Crystal	Space group	System	observed	Method	Remark	Result
CrNiF6	R-3	-	-	hybrid DFT (HSE06)	doubtful	calculated largest gap near E_F 2.697 eV
L12 TiIr3	Pm-3m	lanthanum-on-titanium substitution (La_{Ti}), on 1 of 8 sublattice sites	-	DFT (r2SCAN)	-	substitution energy 3.23 eV
Ti3VGe4Si4	C2	neutral hydrogen interstitial defect (H_{i}), 36-atom supercell, referenced to the pure elements	-	SOGGA11	doubtful: it includes the strain energy of another functional's geometry	formation energy E_f 0.81 eV
ScRhCu2	I4/mmm	-	-	DFT (PBEsol)	-	bulk modulus B 153 GPa
GdY3Cu2O8	Amm2	-	-	DFT (r2SCAN)	-	volume 12.4 Å^3/atom
trirutile-type NiSb2O6 (100)	-	4.7 Å slab	-	DFT (r2SCAN)	-	CBM depth below vacuum 6.20 eV
Ru2PtCuAl2 (100)	Cmmm	8.3 Å slab	-	WC	-	calculated E_g 0.00 eV
Zr2Si	I4/mcm	-	-	TM	-	average DOS within approximately ±0.4 eV of the Fermi level 0.596 states/eV per atom
TiSn3S8	P3m1	neutral S vacancy (site 1 of 8), 48-atom cell	-	r2SCAN+D3(BJ)	-	total spin magnetic moment of the cell 2 μ_B; maximum site-projected spin moment 0.542 μ_B
Ge4Sn3Si3C6	Cm	-	-	vdW-DF3-opt1	doubtful: it includes the strain energy of another functional's geometry	ΔH_mix relative to Ge2Si3C3 (Pm) and Ge2Sn3C3 (Pm) 29.41 meV atom⁻¹
Ba3Ta4O12	Im-3m	-	-	optB88-vdW	-	average DOS within approximately ±0.4 eV of the Fermi level 0.166 states/eV per atom
Ba2Pd4Sn3Bi	P-4m2	magnesium-on-tin substitution (Mg_{Sn}) (4-fold site), on 1 of 9 sublattice sites	-	DFT (r2SCAN)	-	average DOS within approximately ±0.4 eV of the Fermi level 0.496 states/eV per atom
UCu2P2 (11-20)	P-3m1	5.8 Å slab	-	DFT (LDA)	-	average DOS within approximately ±0.2 eV of the Fermi level 1.328 states/eV per atom; spin polarization ratio near the Fermi energy 94.47 %; maximum site-projected spin moment 1.980 μ_B
Mg4La2PtAg (110)	Amm2	5.8 Å slab	-	hybrid DFT (HSE06)	-	calculated E_g 0.00 eV
ZnVO3	Cmcm	phosphorus-on-oxygen substitution (P_{O}) (4-fold site), on 1 of 18 sublattice sites	-	DFT (PBEsol)	-	calculated largest gap near E_F 0.745 eV; calculated highest occupied to lowest unoccupied eigenvalue gap 0.000 eV
CrTaC2	R-3m	-	-	optB86b-vdW	-	average DOS within approximately ±0.4 eV of the Fermi level 0.574 states/eV per atom; spin polarization ratio near the Fermi energy 35.11 %; maximum site-projected spin moment 1.719 μ_B
Nb3Te2Se4	P1	-	-	r2SCAN+D3(BJ)	-	average DOS within approximately ±0.4 eV of the Fermi level 0.730 states/eV per atom; ΔH_mix relative to NbSe2 (R3m) and NbTe2 (R3m) 8.439 meV atom⁻¹
Y3Sc2Al3O12	Ia-3d	neutral yttrium-on-scandium antisite defect (Y_{Sc}), 80-atom supercell, referenced to the pure elements	-	r2SCAN+D3(BJ)	-	formation energy E_f 0.67 eV
BaCuS2	P4/mmm	-	-	DFT (r2SCAN)	-	lattice parameter along the a axis 4.719 angstrom; lattice parameter c 4.353 angstrom; mass density 4.540 g/cc; average nearest-neighbor distance 2.572 angstrom; average distance from S to its 2 nearest neighbors 2.359 angstrom
PdNiGe	P-62m	-	-	DFT (r2SCAN)	-	volume 13.4 Å^3/atom
Cs2Cd2OSe2 (010)	C2/m	4.3 Å slab	-	HISS+SOC	-	calculated E_g 2.63 eV
Hf2CN	P4/nmm	(100) surface, 9.7 Å film	-	DFT (PBEsol)	-	average DOS within approximately ±0.2 eV of the Fermi level 0.397 states/eV per atom
Pt5Al (100)	C2/m	22.9 Å slab	-	rev-vdW-DF2	-	average DOS within approximately ±0.2 eV of the Fermi level 0.828 states/eV per atom
SrTiO3	R-3c	neutral strontium vacancy (V_{Sr}), 40-atom supercell, referenced to the pure elements	-	DFT (PBEsol)	-	formation energy E_f 8.82 eV
TiPdCuIn (110)	F-43m	6.7 Å slab	-	MACE-MPA-0 (machine-learned potential)	-	surface energy 1.22 J/m²
t-ZrO2	-	sodium-on-zirconium substitution (Na_{Zr}), on 1 of 8 sublattice sites	undoped ZrO2 (tetragonal, P42/nmc): band gap 5.8 eV	TPSSh	-	calculated largest gap near E_F 3.760 eV; calculated highest occupied to lowest unoccupied eigenvalue gap 0.000 eV; total spin magnetic moment of the cell 3 μ_B; maximum site-projected spin moment 0.299 μ_B
PdCu5	Cmmm	cadmium-on-copper substitution (Cd_{Cu}) (site 1 of 3), on 1 of 30 sublattice sites	-	r2SCAN+SOC	-	average DOS within approximately ±0.4 eV of the Fermi level 0.292 states/eV per atom
CaCu2S2 (11-20)	P-3m1	7.7 Å slab	-	hybrid DFT (HSE06)	-	surface energy 0.60 J/m²
InGaAl3Sb5	R3m	-	-	DFT (r2SCAN)	-	E_form -0.24 eV atom⁻¹
CrSnO4	I-4m2	neutral Cr interstitial, 30-atom cell	-	optB88-vdW	-	average DOS within approximately ±0.4 eV of the Fermi level 0.220 states/eV per atom; spin polarization ratio near the Fermi energy 98.02 %; total spin magnetic moment of the cell 16 μ_B; maximum site-projected spin moment 2.995 μ_B
Ni2AlP	P21/c	-	-	MACE-MPA-0 (machine-learned potential)	-	volume 12.5 Å^3/atom
YHfCo4	F-43m	neutral cobalt vacancy (V_{Co}), 24-atom supercell	-	DFT (r2SCAN)	-	average DOS within approximately ±0.4 eV of the Fermi level 0.839 states/eV per atom; spin polarization ratio near the Fermi energy -35.04 %; maximum site-projected spin moment 1.492 μ_B